Computed values

Q: What does PBEsol give for an atomically thin sheet of Ca1 F12 Sb2?
A: The ionization energy is 10.71 eV.

Q: What does MEAM (force field) give for PtCu6 (I4/mmm) (remark: doubtful: it relaxed to a cell whose proportions differ from the given one's by over 8%; without LO-TO splitting)?
A: The top optical phonon is 216 cm-1.

Q: What does HSE06 give for the neutral Sc self-interstitial (Sc_i) in Mg1 O1 Sc2 Y1 (P4/mmm) (30-atom cell, from the pure elements) (remark: doubtful: it includes the strain energy of another functional's geometry)?
A: The defect formation energy is 4.02 eV.

Q: What does PBEsol give for Ni substituting for Co (NiCo) (6-fold site) in CaCu5-type YCo5 (3.33% Ni)?
A: The lattice constant a is 4.828 Å, the lattice constant c is 3.893 Å, the mean distance from the doped site to its 6 nearest neighbours is 2.398 Å and the change in volume per atom is -0.007 %.

Q: What does r2SCAN+D3(BJ)-ATM give for Hg substituting for Bi (HgBi) in Bi2 O9 Si3 (P63/m) (1 in 4)?
A: The substitution energy is 4.95 eV.

Task: estimate the PBEsol result for a neutral Co-on-Cu antisite defect (CoCu) (next to 4 Co and 8 Cu) in Ag1 Co1 Cu6 (P4/mmm) (32-atom cell, from the pure elements).
Answer: defect formation energy 0.11 eV

Task: estimate the vdW-DF3-opt1 result for a neutral Au vacancy defect (VAu) in Au1 C1 Zr2 (P21/m) (32-atom cell).
Answer: density of states within about 0.4 eV of the Fermi level 0.616 states/eV per atom

Task: estimate the r²SCAN result for a neutral Mg vacancy defect (VMg) (site 2 of 3) in ordered BaMg2In1.5Ga0.5 (P-4m2) (30-atom cell).
Answer: mean outward shift of the defect site's first shell of neighbours -0.891 Å and largest shift of a host atom 0.893 Å

Q: What does optB88-vdW give for an Ag2 Cu3 In1(010) slab (Cm) (9.1 Å film)?
A: The density of states within about 0.2 eV of the Fermi level is 0.384 states/eV per atom.

Q: What does OFR2 give for P substituting for C (PC) in tetragonal yttrium dicarbide (1 in 16) (remark: doubtful: it includes the strain energy of another functional's geometry)?
A: The substitution energy is 0.57 eV.

Q: What does r²SCAN give for C substituting for Ga (CGa) in TlSe-type In0.5Ga0.5Te (1 in 8)?
A: The calculated gap between filled and empty levels is 0.000 eV.

Task: estimate the PBEsol result for a neutral Cu vacancy defect (VCu) in Ca1 Cu1 F6 (R-3) (32-atom cell, from the pure elements).
Answer: defect formation energy 8.91 eV

Task: estimate the PBEsol result for the (11-20) surface of Sc2CS (P63/mmc) (8.5 Å film).
Answer: electron affinity 3.84 eV

Q: What does r²SCAN give for As4 Au3 Ba4 Cu1 (Imm2)?
A: The energy of formation is -1.05 eV/atom.

Q: What does PBEsol give for a (100) thin film of Cu1 La1 Ni1 Si2 (about 8 Å thick (on the ordered crystal's own axes), with Au for the outermost Cu)?
A: The mean distance to the nearest neighbour is 2.485 Å, the height between the outermost atoms is 6.290 Å and the distance from a replaced site to the nearest atom of the rest of the film is 2.440 Å.

Q: What does MEAM (force field) give for a Co2 Fe4 Mn3 Ni1(110) slab (Pmmm) (4.0 Å film)?
A: The surface energy is 1.80 J/m2.